Formula  Space group  Case  Method  Result
CaZrN2  R-3m  pair: Ca Zr  PET-MAD, in a cluster expansion on structures that the potential relaxed and DFT didn't  disordering temperature T_dis (MLIP-CE) 2070 K; T for full site disorder (MLIP-based CE) 2160 K; antisite fraction at 1000 K from an MLIP-based cluster expansion 0.2 %; energy of ordering from the cluster expansion of a machine-learned force field 65 meV per atom
BaAg3Al2  Cmcm  pair: Ag Al  PET-MAD, in a cluster expansion on structures that the potential relaxed and DFT didn't  disordering temperature T_dis (MLIP-CE) 1360 K; antisite fraction at 1000 K from an MLIP-based cluster expansion 13 %; energy of ordering from the cluster expansion of a machine-learned force field 69 meV per atom